Simulation summary

Compound  System  Method  Remark  Result
gas-phase electron-impact dissociative ionization e + Ge(GeH₃)Cl₃ → Ge(GeH₃)Cl₂⁺ + Cl + 2e  -  PBE0-D3(BJ)//ωB97X-D3(BJ)  not checked against measurements  thermochemical threshold energy at 0 K 11.31 eV
non-crystalline Ga-Zn oxide of metal composition Ga:Zn = 1:1  Zn atom (neighbours O at 1.91, 1.94 and 2.03 Å; H at 1.64 Å; nearest metal Zn at 2.99 Å; 1.64 Å from the defect) at an O vacancy holding one H (charge -1; as H on metal; the missing O was bonded to 2 Ga and 2 Zn; nearest metals Ga at 1.3 Å, Zn at 1.8 Å, Zn at 2.1 Å, Zn at 3.2 Å and Zn at 3.4 Å)  r²SCAN  not checked against measurements; a learned potential made the glass; metals trap two of the electrons, and in HSE06 such forms are almost never as stable as charge +1; without the cell's charged background, about 0.2 eV higher per unit of positive charge; with the core hole its sign may differ  initial-state Zn 1s binding-energy shift (relative to its element's mean in the defect-free film) -0.10 eV; initial-state Zn 1s binding-energy shift (relative to the same atom without the defect) 0.45 eV
rutile TiO2  (111) film clamped to the lattice of WO2, space group C2/c  PBEsol  not checked against measurements  calculated band gap 2.1 eV
PF₃-covered Si-terminated IrSi(011) (cell axes b < a < c)  1.57 nm² of surface per periodic cell  optB88-vdW//rev-vdW-DF2  not checked against measurements; the surface itself rearranges; at best metastable in rev-vdW-DF2; a forced packing, past saturation; lies above a mixture of thinner and denser layers in rev-vdW-DF2  mean adsorption energy per adsorbate (negative if bound) (5.7 per nm²) -0.82 eV
amorphous InGaZnO₄ surface bearing 6.9 OH per square nanometre  etch step *Zn + *OH + HI(g) → *Zn-I + H2O(g) (HI turning OH into H2O, with its I going to Zn), simulation cell with a 1.16 nm² cross-section parallel to the surface  rev-vdW-DF2//r2SCAN+rVV10  not checked against measurements; one patch of a glass that a learned potential made; the surface is metastable, as it has a lower form  adsorption energy before reaction (negative if bound) -0.41 eV; reaction energy (from the separated reactants to the separated products) -0.96 eV; reaction energy (from the separated reactants to the adsorbed products, before desorption) -1.02 eV; desorption energy of the gaseous product 0.07 eV
a-In–Ga–Zn–O with cation ratio In:Ga:Zn = 3:2:1  O atom (bonded to 2 In and 1 Ga; 2.69 Å from the defect) at an O vacancy (charge +2; the missing O was bonded to 2 In, 1 Ga and 1 Zn; nearest metals Zn at 2.5 Å, In at 2.8 Å, Ga at 2.8 Å, In at 3.3 Å and In at 3.5 Å)  r²SCAN  such values missed their lab check; a learned potential made the glass; includes a lasting rearrangement of the glass; the sign means little, as η is near 1  quadrupole coupling C_Q of ¹⁷O -2.64 MHz; field-gradient asymmetry η 0.98
the reaction Rh(CH2CHCH2)3* + H* → Rh(CH2CHCH2)2* + CH3CHCH2* on Si-terminated MnP-type RhSi(011) (axes b < a < c)  -  rev-vdW-DF2  this method missed its lab check; the saddle is only one stage's, and another may be higher; the barrier may be too low, as DFT didn't follow the whole path; DFT didn't follow the whole path  activation barrier from the separately adsorbed reactants 0.98 eV
Al-doped SrTiO₃ perovskite with 1 Al on Ti sites and 1 interstitial hydrogen per 8 f.u.  lowest-energy config. found, stress = 0, SG P1, pseudocubic a ≤ b ≤ c, single domain, 0 K, const. strain  PBEsol  the same calculation in r2SCAN+rVV10 missed its lab check; a very soft mode makes the permittivity uncertain along one axis; functionals disagree over twofold along one direction; the cell is polar, so this may be a frozen ferroelectric's response; omits the quantum motion that keeps real SrTiO3 non-polar  lowest principal static permittivity 105; middle principal static permittivity 131; highest principal static permittivity 790